## 4H-SiC, Rh substituting for Si, 4H polytype, Si(h) site, q = +1, no phonon-carrier scattering, defect concentration 1×10²⁰ cm⁻³, directionally averaged
HSE06 (partly with r2SCAN force constants) + T-matrix and Boltzmann transport results
remark: the same calculation in r2SCAN missed its lab check on dopants that give free carriers; the defect's scattering is probably a little low; from a small supercell, whose images affect the defect strongly
lattice thermal conductivity at 300 K (with only the defect's force-constant change): 334 W/(m K)